DFT results

Crystal; Symmetry; Case; Functional; Thermoelectric power at 600 K and a carrier density of 1e+18 cm⁻³ [μV/K]; Thermoelectric power at 600 K and a carrier density of 1e+19 cm⁻³ [μV/K]; Thermoelectric power at 600 K and a carrier density of 1e+20 cm⁻³ [μV/K]; Thermoelectric power at 600 K and a carrier density of 1e+21 cm⁻³ [μV/K]
3R-MoSe2; R3m, rhombohedral; holes; HSE06 + spin-orbit coupling; 572; 375; 191; 85